At the DFT (r2SCAN) level, AgCu2TaTe4 [P-42m] shows a volume of 28.6 Å³/atom.

According to DFT (r2SCAN), Zr36BeAl17C18 [P-6m2] has a density of 5.27 g/cm³, a cohesive energy of 6.37 eV/atom and a states at Fermi level of 0.317 per eV per atom.

At the DFT-PBEsol level, Zr7RhInAl [P4/mmm] shows a formation energy of -0.38 eV/atom.

At the the study of a defect (r²SCAN, against HSE06's band edges) level, interstitial Cl in MgAl2SiN4 [Pc] shows a defect's formation energy in mid-gap, under the growth that favours it of 7.98 eV and a mid-gap cost of interstitial Cl from its element of 5.64 eV.